Calculated properties

| crystal | system | method | kinetic energy of the Ti along the normal (at 8.05 fs) [eV] | kinetic energy of the Ti along the normal (at 16.75 fs) [eV] | kinetic energy of the Ti along the normal (at 24.8 fs) [eV] | kinetic energy of the Ti along the normal (at 36.21 fs) [eV] | kinetic energy of the Ti along the normal (at 50.79 fs) [eV] | kinetic energy of the Ti along the normal (at 67.63 fs) [eV] |
|---|---|---|---|---|---|---|---|---|
| initially bare TiN(100), then modified (N replaced by 2 O: 11.2 per nm²) | recoil ejection of Ti from the surface, kick along the outward normal to the Ti atom, which has 5 Ti-O bonds to the surface and lies 0.44 Å below the highest atom, 0.71 nm² cell at 0 K, one trajectory after a recoil of 11.6 eV | r²SCAN molecular dynamics | 10.25 | 8.49 | 6.66 | 4.20 | 2.49 | 1.59 |